First-principles data

Within TASK, a Ge vacancy near the SiO2/Si0.75Ge0.25(001) interface (Si0.75Ge0.25 strained to Si) (2.1 Å deep in Si0.75Ge0.25 from interface 1, site coordinated by 1 Ge and 3 Si) (remark: one site in one model; a metastable level in HSE06; the defect moves or rebonds away from this site; includes a wider rearrangement of the stack; a lower state of another sort isn't counted; the same calculation in HSE06 missed its lab check) is found to have a 0/-1 CTL relative to the Si0.75Ge0.25 VBM of 0.21 eV.